Calculated properties

Calculations on BaCr2As2 in I4/mmm with r2SCAN yield a B0 of 55 GPa.

With r2SCAN, we obtain for Fe4CoPd6Pt7 in Amm2 a B0 of 214 GPa.